First-principles data

HSE06 (relaxed in HSE06) gives an O vacancy in amorphous In-Sn-Zn oxide (In:Sn:Zn = 3:1:2) (mean over sites, Fermi level at the conduction band minimum, against ½O2) (remark: a learned potential made the glass; not checked against measurements; some of its traps are shallow in r2SCAN, and may ionise in a larger cell; at some sites another trap is over 1 eV lower) a formation energy (charge 0) of 3.15 eV.
PBEsol on HSE06 geometries gives Mo on Ti's site in rutile TiO2 (P42/mnm) (charge 0, spin 1, about C2h symmetry, nucleus: O with 2 Ti at 1.96 to 2.00 Å and 1 Mo at 1.97 Å, 1.97 Å from the atom with the most spin, mean of 2 alike) an isotropic ¹⁷O hyperfine coupling a of 2.09 MHz, an axial ¹⁷O hyperfine coupling b (A∥ = a + 2b) of -3.28 MHz, a quadrupole coupling eQVzz/h of ¹⁷O of -0.95 MHz and a net spin on the atom (in its Voronoi cell) of 0.035 electrons.
rev-vdW-DF2 gives NH2 surface species on a NiAl(100) slab with aluminum termination a shortest bond from adsorbate N to surface Al of 2.00 Å and a N-H bond length within the adsorbate of 1.03 Å.
r2SCAN with half a core hole predicts that an O atom (neighbours Ga at 1.93 Å (which has 4 O), Ga at 1.93 Å (4 O), Zn at 1.99 Å (4 O), Zn at 2.20 Å (4 O); 2.36 Å from the defect) at an O vacancy (charge +2; the missing O was bonded to 1 In, 2 Ga and 1 Zn; nearest metals In at 2.2 Å, Ga at 2.3 Å, Ga at 2.3 Å, Zn at 2.4 Å and Ga at 3.2 Å) in amorphous In-Ga-Zn oxide (In:Ga:Zn = 1:2:1) (1 eV broadening, energy scale calibrated to ZnO's measured peak) (remark: not checked against measurements; a learned potential made the glass; includes a lasting rearrangement of the glass) has a peak cross-section of the O K-edge absorption (the only peak) of 1.82 Mb.
r2SCAN ΔSCF on r2SCAN+rVV10 geometries predicts that an N atom (in C2H6N; bonded to 2 C, and to 2 Pt of the surface) of the adsorbed product of the step Ti(NMe2)4 → Ti(NMe2)3* + NMe2* on clean Pt(111) (coverage 0.94 per nm²) (remark: not checked against measurements; the program warned about the relaxation's electronic state; the product may have lower forms) has a core-level N 1s binding-energy shift (relative to N bonded to 2 C and Ti in gaseous Ti(NMe2)4, after adding the adsorbate-free surface's work function) of 1.43 eV, an initial-state part of the N 1s shift (relative to N bonded to 2 C and Ti in gaseous Ti(NMe2)4, after adding the adsorbate-free surface's work function) of 4.42 eV and a final-state (screening) part of the N 1s shift (relative to N bonded to 2 C and Ti in gaseous Ti(NMe2)4, after adding the adsorbate-free surface's work function) of -2.99 eV.
r2SCAN+rVV10 gives Si/C co-substituted wurtzite AlN (8.33% of cation sites Si, 8.33% of anion sites C) (stress-free, one quasi-random Al44Si4C4N44 cell, uniform polarization reversal through the layered hexagonal structure) a volume per cation site (at the transition state) of 19.49 Å³, a c/a ratio (at the transition state) of 1.284 and a calculated band gap (at the transition state) of 3.72 eV.
LAK with a full core hole on r2SCAN geometries predicts that an O atom (of a hydroxyl; neighbours Ga at 2.05 Å (which has 6 O), In at 2.15 Å (6 O); H at 0.973 Å; 0.97 Å from the defect) at interstitial H (charge +1; as a hydroxyl; nearest metals Ga at 2.2 Å, In at 2.6 Å, In at 3.0 Å, Ga at 3.1 Å and In at 3.2 Å) in a-In-Ga-O (cation ratio In:Ga = 3:1) (1 eV broadening, energy scale calibrated to ZnO's measured peak) (remark: such values missed their lab check; a learned potential made the glass) has an onset of the O K-edge absorption (where the cross-section reaches 0.25 Mb) of 533.05 eV, a centroid of the O K-edge absorption (over 528 to 548 eV) of 539.38 eV, a peak energy of the O K-edge absorption (1st of 4 peaks) of 535.8 eV, a peak energy of the O K-edge absorption (2nd of 4 peaks) of 541.7 eV, a peak energy of the O K-edge absorption (3rd of 4 peaks) of 544.0 eV and a peak energy of the O K-edge absorption (4th of 4 peaks) of 546.9 eV.
PBEsol ΔSCF on r2SCAN geometries predicts that Al on Si's site next to interstitial H in 4H-SiC (P63mc) (4H polytype, charge 0, on the Si site with 4 C at 1.88 to 1.89 Å, atom: C with 3 Si at 1.85 to 1.87 Å and 1 Al at 1.90 Å, 1.9 Å from the defect) (remark: such values missed their lab check) has a core-level C 1s binding-energy shift (relative to the same site in the perfect crystal) of -0.48 eV and a core-level C 1s binding-energy shift (relative to the mean over C's sites in the perfect crystal) of -0.51 eV.
r2SCAN+rVV10 gives the reaction C-C + HBr → C-Br + H-C of one molecule with one C-C bond in amorphous hydrogenated carbon (a-C:H) containing 36 at.% hydrogen (C96H54 model) (at one 1.57 Å bond picked as typical, with the attacked C bonded to 1 H and 3 C, and the leaving C to 4 C at angles of 98°, 104° and 121° to the bond) (remark: barely checked against measurements; the glass is a bond-switching model; probably about 0.2 eV too low, to judge by coupled cluster on molecules; the highest of 2 saddles; the product is barely a minimum) a transition-state energy (relative to the free gas and the empty glass) of 4.11 eV and an activation barrier (from the molecule's lowest state beside the bond) of 2.73 eV.
r²SCAN gives an In atom (bonded to 5 O; 3.77 Å from the defect) at interstitial H (charge +1; as a hydroxyl; nearest metals In at 2.7 Å, In at 2.8 Å, Zn at 2.9 Å, Zn at 2.9 Å and Ga at 3.1 Å) in amorphous In-Ga-Zn oxide (In:Ga:Zn = 1:1:2) (remark: not checked against measurements; a learned potential made the glass; without the cell's charged background, about 0.2 eV higher per unit of positive charge; with the core hole its sign may differ) an initial-state In 1s binding-energy shift (relative to its element's mean in the defect-free film) of 0.37 eV and an initial-state In 1s binding-energy shift (relative to the same atom without the defect) of 0.06 eV.
HSE06 on r2SCAN geometries predicts that BAs:C (F-43m, N_C = 5.7×10²⁰ cm⁻³, 1.56% of B sites) (periodic array of neutral dopants, at the undoped r2SCAN lattice, no spin-orbit coupling) (remark: not checked against measurements) has a Fermi level above the conduction band edge (undoped host with as many electrons in jellium) of 0.206 eV.
r2SCAN on HSE06 geometries gives C on O's site next to Sc on Zr's site in monoclinic ZrO2 (P21/c) (charge +1, spin 1, on the O site with 3 Zr at a mean 2.09 Å, about C1 symmetry, nucleus: O with 1 Sc at 2.19 Å and 3 Zr at 2.19 to 2.24 Å, 2.68 Å from the atom with the most spin) a quadrupole coupling eQVzz/h of ¹⁷O of -0.67 MHz and a net spin on the atom (in its Voronoi cell) of 0.040 electrons.
HSE predicts that the (Cl_O–Ge_Al) defect complex in alpha-Al2O3 (#167) (charge +1, spin 1/2, about C1 symmetry, nucleus: Cl with 3 Al at 2.12 to 2.25 Å and 1 Ge at 2.38 Å, part of the defect, 2.38 Å from the atom with the most spin) (remark: this charge is never the stable one; the isotropic part lacks core polarization; in a test radical the isotropic part was over 25% off the all-electron value) has a principal ³⁵Cl hyperfine value (smallest in size) of 28.2 MHz, a principal ³⁵Cl hyperfine value (middle in size) of 28.5 MHz and a principal ³⁵Cl hyperfine value (largest in size) of 59.0 MHz.
r2SCAN+rVV10 on rev-vdW-DF2 geometries gives an ordered monolayer of the phosphonic acid C12H24F3O3P (R-PO(OH)2 → RPO3H* + ½ H2, R = 12,12,12-trifluorododecyl) on clean Rh(111) (4.02 molecules per nm², 1 per cell) (remark: not checked against measurements) a reaction energy per molecule (from the uncoated surface and the gas, negative if favourable) of -2.78 eV and a work function of the uncoated surface of 5.25 eV.
r²SCAN predicts that substitutional V on the Ta site in amorphous Ir45Ta55 (mean over sites) (remark: not checked against measurements; a learned potential made the glass; only 2 sites gave a value; sites were chosen for an easy hop of the host's atom) has a binding energy to a neighbouring Ta vacancy (positive if they attract) of -0.61 eV and a barrier to hop into a neighbouring Ta vacancy of 0.61 eV.
PW6B95-D3(BJ)//ωB97X-D3(BJ) gives the gas-phase abstraction Ru(CH3)Cp(CO)2 + O → Ru(CH2)Cp(CO)2 + OH (remark: the same calculation in ωB97M-V missed its lab check on activation energies; one step's saddle wasn't found in DFT) a transition-state enthalpy at 298 K (relative to the separated reactants, triplet path, step 1 of 2) of -17.0 kJ/mol.
rev-vdW-DF2 gives the reaction RhCl(CO)2* → RhCl(CO)* + CO* on Al/Rh-terminated RhAl(110) precovered with 5.9 Cl per nm² (1.01 nm² cell) a Rh-C distance in the transition state (breaking bond) of 3.23 Å, a magnitude of the transition state's imaginary frequency (rigid slab) of 20 cm-1, a net Bader charge on the adsorbate in the transition state of -1.08 e and a zero-point correction to the forward barrier of 0.01 eV.
HSE06 on r2SCAN geometries predicts that the recoil ejection of SiH from the surface of H-passivated 2×1 Si(100) surface with each dimer atom capped by a single H (kick 50° from the outward normal at a random open azimuth to the group SiH as a whole, which has 3 Si-Si bonds to the surface and whose Si lies 1.39 Å below the highest atom, 1.18 nm² cell at 0 K) (remark: the same calculation in r2SCAN missed its lab check on differences between elements' cohesive energies) has a frozen-atom removal energy (to take neutral SiH far away with every atom frozen) of 7.18 eV.
LAK on r2SCAN geometries predicts that a Ga atom (bonded to 5 O; 3.50 Å from the defect) at an O vacancy holding one H (charge +1; as H on metal; the missing O was bonded to 2 In and 2 Ga; nearest metals Ga at 1.9 Å, In at 2.1 Å, In at 2.3 Å, Ga at 2.5 Å and Ga at 3.7 Å) in a-In-Ga-O (cation ratio In:Ga = 1:2) (remark: such values missed their lab check; a learned potential made the glass; the structure isn't a minimum in HSE06) has a quadrupole coupling C_Q of ⁷¹Ga of -16.3 MHz.
ωB97M-V//r2SCAN+rVV10 gives the reaction H2O(g) → OH* + H* (dissociative adsorption) at two atoms of one trimer (bare As and bare As) on clean GaAs(111)B-2×2 (1.66 nm² cell) (remark: not checked against measurements) an adsorption energy before reaction (negative if bound) of -0.25 eV.
ωB97X-D3(BJ) gives the vapor-phase ligand metathesis of HfCl4 with GeH4 giving HfHCl3 and GeH3Cl a Hf-Cl distance (reacting bond in the first reactant) of 2.31 Å, a Hf-Cl Mayer bond order (reacting bond in the first reactant) of 1.17, a Hirshfeld charge on the Hf in the first reactant of 0.66 e, a Ge-H distance (reacting bond in the second reactant) of 1.53 Å, a Ge-H Mayer bond order (reacting bond in the second reactant) of 0.96 and a Hirshfeld charge on the Ge in the second reactant of 0.24 e.
PBEsol on HSE06 geometries predicts that the Na_Al defect in wurtzite AlN (#186) (charge 0, spin 1, about Cs symmetry, nucleus: Na with 4 N at 2.15 to 2.21 Å, part of the defect, 2.21 Å from the atom with the most spin) has a quadrupole coupling eQVzz/h of ²³Na of -4.05 MHz and a net spin on the atom (in its Voronoi cell) of 0.054 electrons.
r2SCAN on r2SCAN+rVV10 geometries gives the adsorbed product of the step SiCl3* → SiCl2* + Cl* (earlier: Si2Cl6 dissociates at its bond to SiCl3; SiCl3 = trichlorosilyl) on clean monoclinic HfO2(-111) surface (coverage 0.76 per nm²) (remark: the product may have lower forms) a shift of the vacuum level by the adsorbate (relative to the adsorbate-free surface) of 0.58 eV.
r2SCAN+rVV10 predicts that the reaction As-Se + H2 → As-H + H-Se of one molecule with one As-Se bond in amorphous-phase As2Se3 (at one 2.45 Å bond picked as typical, with the attacked As bonded to 3 Se, and the leaving Se to 2 As at an angle of 85° to the bond) (remark: this method missed its lab check on reaction energies; a learned potential made the glass) has a reaction energy (from the free gas and the empty glass, negative if favourable) of 0.45 eV.
r²SCAN gives the Ir_In defect in c-In2O3 (on the In site with 6 O neighbours at a mean 2.18 Å, net spin 1 μB at charge +1 and 0 μB at charge 0) a mass-weighted displacement ΔQ between the charge states (+1/0) of 1.31 amu^½ Å and a largest displacement of an atom between the charge states (+1/0) of 0.09 Å.
rev-vdW-DF2 gives Al(N(CH3)2)3 adsorbed on Al-terminated θ-CuAl2(001) precovered with 15.9 Al per nm² (1.83 nm² cell) (remark: an adsorbed state may be short-lived) a shortest bond from adsorbate Al to surface Al of 2.57 Å, a shortest bond from adsorbate N to surface Al of 1.98 Å, a longest Al-N bond length within the adsorbate of 2.02 Å and a longest C-N bond length within the adsorbate of 1.49 Å.
G0W0@ωB97X-D3(BJ)//ωB97X-D3(BJ) gives gaseous IrOBr2 (name: dibromooxoiridium) (remark: not checked against measurements) a binding energy of occupied level 1 (counted from the highest, with levels of like energy grouped) of 9.5 eV, a binding energy of occupied level 2 (counted from the highest, with levels of like energy grouped) of 9.6 eV, a binding energy of occupied level 3 (counted from the highest, with levels of like energy grouped) of 9.8 eV, a binding energy of occupied level 4 (counted from the highest, with levels of like energy grouped) of 10.0 eV, a binding energy of occupied level 5 (counted from the highest, with levels of like energy grouped) of 10.4 eV and a binding energy of occupied level 6 (counted from the highest, with levels of like energy grouped) of 11.3 eV.
r²SCAN predicts that the substitutional Al-Cl pair (both on Mo sites) in Mo (#229) (108-site supercell, 5.13 Å apart, on lattice sites 5.23 Å apart, sharing no host neighbours) (remark: this method missed its lab check on indium's pairs in Cu and Ag; may not be converged with the k-mesh) has a binding energy (positive if they attract) of -0.012 eV.
TASK on r2SCAN geometries gives AlAs (F-43m) with 6.25% of the Al atoms replaced by Mg (1.4×10²¹ cm⁻³) (periodic array of neutral dopants, at the undoped r2SCAN lattice, no spin-orbit coupling) (remark: the same calculation in HSE06 missed its lab check) a calculated change in the band gap on doping (between the host-like band edges) of -0.017 eV.
r2SCAN ΔSCF on r2SCAN+rVV10 geometries gives a C atom (in C8H23OSb2Si2; bonded to 2 H, O and C) of the adsorbed product of the step O-Sb(OEt)2* + Sb(SiMe3)3 → O-Sb(OEt)(Sb(SiMe3)2)* + SiMe3(OEt) (earlier: Sb(OEt)3 binds at O-H and loses OEt as EtOH) on α-cristobalite SiO2 (101) with silanol number αOH = 4.9 nm⁻² (single silanols) (coverage 0.61 per nm²) (remark: not checked against measurements; the product may have lower forms; less sure, as electrons probably drifted into a level that the hole pulls down) a core-level C 1s binding-energy shift (relative to C bonded to 2 H, O and C in gaseous Sb(OEt)3) of 0.06 eV and a final-state (screening) part of the C 1s shift (relative to C bonded to 2 H, O and C in gaseous Sb(OEt)3) of -0.72 eV.
r²SCAN gives the (F_O–H_i) defect complex in ZrSiO4 (#141) (charge 0, C1 symmetry) a bond length H-Si (at the defect) of 1.455 Å, a bond length F-H (at the defect) of 2.030 Å and a net spin moment of 0 μB.
r²SCAN gives an In atom (bonded to 5 O; 2.40 Å from the defect) at interstitial H (charge -1; as a hydroxyl; nearest metals In at 2.4 Å, In at 2.6 Å, Zn at 2.6 Å, Zn at 2.8 Å and Ga at 2.9 Å) in InGaZnO4 quenched into the amorphous state at 270 K ps⁻¹ (remark: such values missed their lab check, which had only other elements; a learned potential made the glass; it may ionize in a larger cell; metals trap two of the electrons, and in HSE06 such forms are almost never as stable as charge +1; includes a lasting rearrangement of the glass) a quadrupole coupling C_Q of ¹¹⁵In of -189 MHz and a field-gradient asymmetry η of 0.65.